According to r2SCAN with spin–orbit coupling, conduction electrons in Ta2Mo2O11 [R-3m, rhombohedral] has a thermoelectric power at 300 K and a carrier density of 1e+18 cm⁻³ of -467 μV K⁻¹, a thermoelectric power at 300 K and a carrier density of 1e+19 cm⁻³ of -273 μV K⁻¹, a thermoelectric power at 300 K and a carrier density of 1e+20 cm⁻³ of -110 μV K⁻¹ and a thermoelectric power at 300 K and a carrier density of 1e+21 cm⁻³ of -39 μV K⁻¹.
According to HSE06 with spin–orbit coupling, holes in BaBPO5 [P3221] has a thermoelectric power at 300 K and a carrier density of 1e+18 cm⁻³ of 609 μV K⁻¹, a thermoelectric power at 300 K and a carrier density of 1e+19 cm⁻³ of 412 μV K⁻¹, a thermoelectric power at 300 K and a carrier density of 1e+20 cm⁻³ of 225 μV K⁻¹ and a thermoelectric power at 300 K and a carrier density of 1e+21 cm⁻³ of 78 μV K⁻¹.
At the HSE06 with spin–orbit coupling level, holes in CaCd2P2 [P-3m1] shows a thermoelectric power at 300 K and a carrier density of 1e+18 cm⁻³ of 501 μV K⁻¹, a thermoelectric power at 300 K and a carrier density of 1e+19 cm⁻³ of 309 μV K⁻¹, a thermoelectric power at 300 K and a carrier density of 1e+20 cm⁻³ of 141 μV K⁻¹ and a thermoelectric power at 300 K and a carrier density of 1e+21 cm⁻³ of 36 μV K⁻¹.
According to r2SCAN with spin–orbit coupling, conduction electrons in BaAgBiSe3 [P2_1/m, monoclinic] (remark: The undoped crystal's own electrons and holes change the coefficient by 10 μV/K or more up to 10¹⁸ per cm³ at 600 K and up to 10¹⁹ at 900 K, and the second set's often at heavier doping and lower temperature too. Those values hang on the gap, and on giving electrons and holes the same relaxation time. r2SCAN usually makes a gap too narrow. HSE06 gives these bands a gap of 1.00 eV) has a thermoelectric power at 300 K and a carrier density of 1e+18 cm⁻³ of -449 μV K⁻¹, a thermoelectric power at 300 K and a carrier density of 1e+19 cm⁻³ of -255 μV K⁻¹, a thermoelectric power at 300 K and a carrier density of 1e+20 cm⁻³ of -82 μV K⁻¹ and a thermoelectric power at 300 K and a carrier density of 1e+21 cm⁻³ of -6 μV K⁻¹.
At the r2SCAN with spin–orbit coupling level, conduction electrons in Sr2Hf7O16 [R-3, rhombohedral] shows a thermoelectric power at 300 K and a carrier density of 1e+18 cm⁻³ of -689 μV K⁻¹, a thermoelectric power at 300 K and a carrier density of 1e+19 cm⁻³ of -490 μV K⁻¹, a thermoelectric power at 300 K and a carrier density of 1e+20 cm⁻³ of -292 μV K⁻¹ and a thermoelectric power at 300 K and a carrier density of 1e+21 cm⁻³ of -100 μV K⁻¹.
According to r2SCAN with spin–orbit coupling, conduction electrons in pyrite-type zinc diselenide (remark: The undoped crystal's own electrons and holes change the coefficient by 10 μV/K or more up to 10¹⁸ per cm³ at 900 K, and the second set's often at heavier doping and lower temperature too. Those values hang on the gap, and on giving electrons and holes the same relaxation time. r2SCAN usually makes a gap too narrow. HSE06 gives these bands a gap of 1.64 eV) has a thermoelectric power at 300 K and a carrier density of 1e+18 cm⁻³ of -573 μV K⁻¹, a thermoelectric power at 300 K and a carrier density of 1e+19 cm⁻³ of -376 μV K⁻¹, a thermoelectric power at 300 K and a carrier density of 1e+20 cm⁻³ of -189 μV K⁻¹ and a thermoelectric power at 300 K and a carrier density of 1e+21 cm⁻³ of -60 μV K⁻¹.
At the r2SCAN with spin–orbit coupling level, conduction electrons in ε-hafnium(II) hydride [I4/mmm, tetragonal] (remark: The undoped crystal's own electrons and holes change the coefficient by 10 μV/K or more up to 10²¹ per cm³ at 300 K, up to 10²¹ at 600 K and up to 10²¹ at 900 K, and the second set's often at heavier doping and lower temperature too. Those values hang on the overlap, and on giving electrons and holes the same relaxation time. r2SCAN can close a real gap. HSE06 gives these bands no gap) shows a thermoelectric power at 300 K and a carrier density of 1e+18 cm⁻³ of -5 μV K⁻¹, a thermoelectric power at 300 K and a carrier density of 1e+19 cm⁻³ of -5 μV K⁻¹, a thermoelectric power at 300 K and a carrier density of 1e+20 cm⁻³ of -5 μV K⁻¹ and a thermoelectric power at 300 K and a carrier density of 1e+21 cm⁻³ of -6 μV K⁻¹.
According to r2SCAN with spin–orbit coupling, holes in MgGaRhO4 [Imma] (remark: The undoped crystal's own electrons and holes change the coefficient by 10 μV/K or more up to 10¹⁸ per cm³ at 900 K, and the second set's often at heavier doping and lower temperature too. Those values hang on the gap, and on giving electrons and holes the same relaxation time. r2SCAN usually makes a gap too narrow. HSE06 gives these bands a gap of 2.60 eV) has a thermoelectric power at 300 K and a carrier density of 1e+18 cm⁻³ of 579 μV K⁻¹, a thermoelectric power at 300 K and a carrier density of 1e+19 cm⁻³ of 382 μV K⁻¹, a thermoelectric power at 300 K and a carrier density of 1e+20 cm⁻³ of 194 μV K⁻¹ and a thermoelectric power at 300 K and a carrier density of 1e+21 cm⁻³ of 59 μV K⁻¹.